Calculated properties

[r2SCAN] amorphous mixed oxide of indium, gallium and zinc in the atomic proportions 10:1:1, O atom (bonded to 3 In and 1 Ga; 2.94 Å from the defect) at an O vacancy holding two H (charge 0; as two H on metals; the missing O was bonded to 3 In and 1 Ga; nearest metals Ga at 1.8 Å, In at 2.3 Å, In at 2.4 Å, In at 2.5 Å and In at 3.6 Å) (remark: not checked against measurements; a learned potential made the glass; includes a lasting rearrangement of the glass; with the core hole its sign may differ): initial-state ΔBE(O 1s) vs. the O mean in the defect-free film = 0.08 eV, change in the atom's initial-state O 1s binding energy on introducing the defect = -0.01 eV